Simulation summary

## 2H-WSe2 (space group P63/mmc), Cl on Se's site next to a vacancy of Se, 2H polytype, at the measured lattice, charge +1, atom: W with 1 Cl at 2.43 Å and 4 Se at 2.52 to 2.53 Å, 2.4 Å from the defect
r2SCAN ΔSCF results
remark: such values missed their lab check, which had only other elements
W 4f core-level shift relative to the perfect crystal: 0.66 eV
W 4f initial-state CLS vs. defect-free bulk: 0.72 eV
final-state term of the W 4f CLS (referenced to the defect-free bulk): -0.06 eV

## tetragonal HfO2:Ti (P42/nmc, Ti at 6.25% of cations), stress-free, one quasi-random Hf30Ti2O64 cell
PBEsol results
remark: the same calculation in r2SCAN+rVV10 missed its lab check; the tetragonal cell is distorted, and is tetragonal only on average; the cell is held, and may deform if free
εr^S (static, mean): 50.3
lowest principal low-frequency permittivity at constant strain, electronic plus ionic: 20.6
median principal value of the static relative permittivity tensor, constant strain: 59.2
maximum principal static dielectric constant, strain-clamped: 71.1

## cubic yttrium sesquioxide, vacant Y site (Va_Y), charge +1, spin 1, on the Y site with 6 O at a mean 2.28 Å, about C1 symmetry, nucleus: O with 3 Y at 2.15 to 2.23 Å, 3.14 Å from the atom with the most spin
r2SCAN on HSE06 geometries results
remark: the state is in doubt
atomic spin population (Voronoi partitioning): 0.099 electrons

## cubic carbon (space group #227), in tension along [210], other stresses relaxed
PBEsol results
Cauchy stress at 15% tensile strain: 112.7 GPa
Cauchy stress at 17.5% tensile strain: 121.0 GPa

## single-layer SnSe with the SnS-type structure, at +2% strain along the armchair axis with the other axis held, relaxed from a polar start
HSE06 on r2SCAN+rVV10 geometries results
remark: not checked against measurements
valence band maximum relative to the vacuum above (at 0.78 of the way from Γ to X): -4.844 eV
vacuum-aligned CBM at fractional position 0.84 along Γ→Y (top-side vacuum reference): -3.161 eV

## gas-phase DEA reaction CF3CH2OH + e⁻ → OCH2CF3 + H⁻, parent molecule: 2,2,2-trifluoroethanol
ωB97M-V//ωB97X-D3(BJ) results
remark: not checked against measurements
thermochemical threshold at 0 K: 3.70 eV

## gas-phase reaction InCl2(OEt) → InCl2(OH) + C2H4
PBE0-D3(BJ) results
remark: not checked against measurements
enthalpy of activation at 298 K (one step): 236.5 kJ mol⁻¹
entropy change from reactants to transition state at 298 K and 1 bar, one step: 4 J/(mol K)

## Ru (space group P63/mmc), Ag migration by the vacancy mechanism, on Ru's site, paired with a vacancy of Ru
PBEsol on r2SCAN geometries results
remark: not checked against measurements
Em in the (001) plane: 2.40 eV
upper bound on the migration barrier for three-dimensional diffusion: 2.44 eV
highest saddle-point energy for solute jumps, relative to the most stable solute–vacancy pair: 1.48 eV
binding energy of the solute–vacancy pair (positive values mean binding): 0.43 eV

## CuAu-I ordered InGaAs2 (space group P-4m2), Si on Ga's site next to interstitial H, In and Ga in alternate (001) planes (the real alloy is mostly random), charge 0, Cs symmetry, local vibrational mode: the 3rd highest of 5, a bend or wag of H across its bond to Si
r2SCAN results
ν_harm: 816 1/cm
harmonic wavenumber for a supercell of 64 lattice sites with single-k-point sampling: 821 1/cm
wavenumber ν̃ in the harmonic approximation for ²H on the defect's H site: 583 1/cm

## tetragonal (P42/nmc) HfO2 with Ba on 6.25% of the cation sites and compensating vacancies on 3.12% of the O sites, clamped to the polar phase's (001) plane at +2% biaxial strain, in its own lowest orientation, one quasi-random Hf30Ba2O62 cell
LDA results
remark: the same calculation in r2SCAN+rVV10 missed its lab check; the tetragonal cell is distorted, and is tetragonal only on average
εr^S (static, mean): 27.6
clamped out-of-plane static dielectric constant with the c axis lying in the film plane: 31.3
lowest principal low-frequency permittivity at constant strain, electronic plus ionic: 22.7
median principal value of the static relative permittivity tensor, constant strain: 28.4
maximum principal static dielectric constant, strain-clamped: 31.6

## wurtzite Al0.67Sc0.33N with 4.17% Mg and 4.17% Ti on the cation sublattice, stress-free, one quasi-random Al28Sc16Ti2Mg2N48 cell
r2SCAN+rVV10 results
remark: not checked against measurements
unit-cell parameter a: 3.286 angstrom
lattice constant c: 4.985 angstrom

## MgO (space group Fm-3m), recoiling O atom, bonded to 6 Mg, 184-atom cell at 0 K, kicked along [-0.73 -0.14 -1], 37° from pointing at a bonded neighbour, on a line that passes 0.6 Å from the O atom 2.9 Å ahead, one trajectory after a recoil of 27.1 eV
r2SCAN molecular dynamics results
recoil atom displacement after 28.47 fs: 2.89 angstrom
recoil atom displacement after 42.75 fs: 3.32 angstrom
recoil atom displacement after 63.63 fs: 3.26 angstrom
recoil atom displacement after 93.4 fs: 2.92 angstrom
recoil atom displacement after 138.93 fs: 2.58 angstrom

## the reaction AlH(CH3)2F* → Al(CH3)2F* + H* on Al/Ir-terminated IrAl(110)
harmonic transition-state theory on optB88-vdW//rev-vdW-DF2 results
remark: the same calculation in rev-vdW-DF2 missed its lab check on barriers
lg(k_rev/s⁻¹) at 300 °C, site-normalised, unit coverages: 10.7

## p(2×2) asymmetric-dimer model of clean Ge(100), one impact of a neutral 25 eV Ar atom, incident along the normal, on a line that passes 0.78 Å from Ge 3.0 Å below the top and 1.28 Å from Ge 4.4 Å below the top, slab at 0 K, depths below the host's highest atom, negative above it
r2SCAN molecular dynamics results
remark: one trajectory, not a mean
r(projectile–nearest atom) at t = 1.2 fs: 3.88 angstrom
r(projectile–nearest atom) at t = 7.1 fs: 3.54 angstrom
r(projectile–nearest atom) at t = 13 fs: 3.28 angstrom
r(projectile–nearest atom) at t = 19 fs: 2.80 angstrom
r(projectile–nearest atom) at t = 25 fs: 2.41 angstrom
r(projectile–nearest atom) at t = 31.5 fs: 2.14 angstrom

## association complex formed by IrF6 and Zn(C2H5)2 in the gas phase before they exchange ligands to yield Ir(C2H5)F5 and Zn(C2H5)F, quartet
ωB97X-D3(BJ) results
Zn-F internuclear distance for the bond formed in going from reactants to products: 2.07 angstrom
Mayer bond index of the Zn-F bond that the reaction creates: 0.30

## H_i point defect near the interface of a-HfO2 on a-SiO2, 0.8 Å into the amorphous SiO2 from interface 1, bonded to 1 O at charge +1, bonded to 1 Hf at charge -1, Fermi level at the VBM of amorphous HfO2, against H2 molecules
HSE06 results
remark: one site in one model; not checked against measurements
formation energy (q = +1): -3.03 eV

## the aqueous reaction H2O + H14OSi9 (SMILES O[Si]12[SiH2][SiH]3[SiH2][SiH]([SiH2][SiH]1[SiH2]3)[SiH2]2) → H16O2Si9 (SMILES O[Si]1(O)[SiH2][SiH]2[SiH2][SiH]([SiH3])[SiH2][SiH]1[SiH2]2), undissociated molecules at 1 mol/L in pure water, no explicit solvent
ωB97M-V/C-PCM//B3LYP-D4 results
remark: checked against only a few measurements
Gibbs free energy of reaction at 25 °C: -79.2 kJ mol⁻¹

## gaseous YCl2(NEtMe)⁻, doublet, anion of: dichloro(ethylmethylamido)yttrium
ωB97X-D3(BJ) results
q_Hirshfeld(Y): 0.19 e
Hirshfeld atomic charge of each Cl: -0.40 e
net Hirshfeld charge on the ethylmethylamide ligand: -0.39 e
Hirshfeld atomic spin population of yttrium: 0.91
Hirshfeld spin on each Cl: 0.02
Hirshfeld spin population on the NEtMe ligand: 0.06

## an isolated pair of neutral Ne and S atoms, lowest electronic state found, classical scattering by the repulsive part of the potential, by centre-of-mass energy
scalar-relativistic LDA results
remark: not checked against measurements
transport cross section at 100 eV: 2.20 Å²
transport cross section at 300 eV: 1.29 Å²
transport cross section at 1000 eV: 0.571 Å²
transport cross section at 3000 eV: 0.227 Å²

## monoclinic (P21/c) Hf0.5Zr0.5O2 with Ga on 6.25% of the cation sites and compensating vacancies on 1.56% of the O sites, clamped to the polar phase's (001) plane at 0% biaxial strain, in its own lowest orientation, one quasi-random Hf15Zr15Ga2O63 cell
LDA results
remark: not checked against measurements
shortest pseudocubic lattice parameter: 4.986 angstrom
bpc (apc ≤ bpc ≤ cpc): 5.185 angstrom
longest pseudocubic lattice parameter: 5.218 angstrom

## the gas-phase dissociative electron attachment e⁻ + Co(OMe)2 → Co(OMe) + OCH3⁻
B2GP-PLYP-D3(BJ)//ωB97X-D3(BJ) results
remark: not checked against measurements; a ground state's spin is unsure
thermochemical threshold at 0 K: 2.57 eV

## 4H-carborundum, interstitial H adjacent to interstitial H (H_i–H_i), 4H polytype, charge -1, spin 1/2, about C1 symmetry, nucleus: H with 4 Si at 1.79 to 1.83 Å, part of the defect, 3.81 Å from the atom with the most spin
HSE06 results
remark: this charge is never the stable one
¹H principal hyperfine coupling constant (smallest in magnitude): 16.7 MHz
¹H principal hyperfine coupling constant (intermediate in magnitude): 17.2 MHz
largest-magnitude principal value of the ¹H hyperfine tensor: 20.3 MHz

## 3-layer stack of WSi2N4 in AbBcBbA CaAbAaC AcCbCcA stacking, sites lettered from the bottom, anions in capitals
HSE06 on r2SCAN+rVV10 geometries results
remark: not checked against measurements
valence band edge Ev at the zone centre relative to the vacuum above the top surface: -5.505 eV
projected weight of the highest-energy valence band state on layer 1 from the bottom: 3 %
projected weight of the highest-energy valence band state on layer 2 from the bottom: 59 %
projected weight of the highest-energy valence band state on layer 3 from the bottom: 39 %
E_CBM at K w.r.t. the vacuum above the top surface: -2.954 eV
fraction of the CBM probability density in layer 1 from the bottom: 100 %

## amorphous In-Ga-Zn oxide (In:Ga:Zn = 4:1:1), O atom (bonded to 3 In and 1 Ga; 3.75 Å from the defect) at an O vacancy holding one H (charge -1; as H on metal; the missing O was bonded to 2 In, 1 Ga and 1 Zn; nearest metals Zn at 1.8 Å, In at 1.8 Å, Zn at 2.5 Å, In at 2.7 Å and In at 3.5 Å)
r2SCAN results
remark: such values missed their lab check; a learned potential made the glass; it may ionize in a larger cell; metals trap two of the electrons, and in HSE06 such forms are almost never as stable as charge +1
¹⁷O NMR quadrupolar coupling parameter C_Q: -3.35 MHz
quadrupolar asymmetry parameter ηQ: 0.44

## the gas-phase reaction SiF2(CH3)2 → SiF(CH2)(CH3) + HF
transition-state theory on ωB97M(2)//PBE0-D3(BJ) with Lindemann falloff results
remark: the same calculation in ωB97M-V missed its lab check on main-group rates; the saddle lies below the separated products
log₁₀ of the unimolecular rate constant k_uni (s⁻¹) at 300 °C in 100 Pa of N2: -19.8

## a-In–Ga–Zn–O with cation ratio In:Ga:Zn = 1:3:2, O atom (bonded to 2 Ga and 1 Zn at 1.84 to 1.96 Å), defect-free, quenched sample 2
r2SCAN with semicore states results
remark: such values missed their lab check; a learned potential made the glass
¹⁷O NMR quadrupolar coupling parameter C_Q: 5.59 MHz

## aqueous cleavage of the Si-O bond of Si(CH3)2-O in the ring Si(CH3)2O(SiH2O)2 (a cluster model of a low-k organosilicate) by water, 3 further explicit waters, in pure water, direct path with no adduct
r2SCAN-D4/SMD//B3LYP-D4 results
remark: this method missed its lab check
ΔG‡(25 °C, largest rise from reactants or any earlier minimum): 120.6 kJ mol⁻¹
log10(k_Eyring/s⁻¹) per bond at 25 °C in pure water: -8.3

## reaction Al(CH3CH(CH2)CH3)3Cl* + CoCl* → Al(CH3CH(CH2)CH3)2Cl* + Co(CH3CH(CH2)CH3)Cl* on Al/Co-terminated CoAl(110)
rev-vdW-DF2 results
remark: further bonds break past the saddle
aluminum-carbon distance in the activated complex (bond being broken): 2.29 angstrom
TS C···Co distance (bond formation): 2.18 angstrom
rigid-slab imaginary frequency at the first-order saddle point, given as a positive number: 397 1/cm
net Bader charge of the adsorbate at the transition state: -0.97 e
ZPVE correction to the forward barrier height: 0.01 eV

## monoclinic Hf0.5Zr0.5O2, space group P21/c, doped with lanthanum (12.5% of cation sites) and containing 3.12% compensating oxygen vacancies, clamped to the polar phase's (111) plane at +2% biaxial strain, in its own lowest orientation, one quasi-random Hf14Zr14La4O62 cell
r2SCAN+rVV10 results
Z*(La), mean: 4.31 e
Z*(Hf), mean: 5.16 e
Z*(Zr), mean: 5.21 e
Z*(O), mean: -2.62 e

## Al(hfac) adsorbed on Cu(111), hfac: hexafluoroacetylacetonate
rev-vdW-DF2 results
nearest surface Cu distance from adsorbate Al: 2.41 angstrom
intra-adsorbate Al–O bond length: 1.82 angstrom
intra-adsorbate O–C bond length: 1.30 angstrom
longest intra-adsorbate C-C bond length: 1.53 angstrom
intra-adsorbate C–F bond length: 1.35 angstrom

## zinc blende GaN with Ca on 8.33% of the cation sites and Zr on 8.33% of the cation sites, stress-free, one quasi-random Ga40Ca4Zr4N48 cell
r2SCAN+rVV10 results
effective coordination number around N: 3.8
mean N bond length: 1.971 angstrom

## initially bare Si0.5Ge0.5(100), with buckled dimers (p(2×2)), after adsorbing 6.5 F per nm², 1.23 nm² cell
HSE06//r2SCAN+rVV10 results
remark: a rebuilt layer, which a real surface needn't reach; one random arrangement of the alloy; r2SCAN+rVV10 missed its lab check on level shifts
E_VBM − E_vac for the upper half of the slab: -6.16 eV
lowest unoccupied state in the upper half of the slab, referenced to the vacuum level: -5.06 eV